According to HISS, a vacancy of As in zinc-blende GaAs (space group F-43m) (net spin 0 μB at charge +3 and 1 μB at charge +2) (remark: one charge is never the lowest (negative U); such values missed their lab check) has an E<sub>em</sub> for electron capture at q = +3 (vertical, if radiative) of 0.97 eV, a vertical photoionisation energy for electron release from charge state +2 of 1.71 eV and a vertical absorption energy for exciting a valence band electron to the defect at charge +3 of 0.74 eV.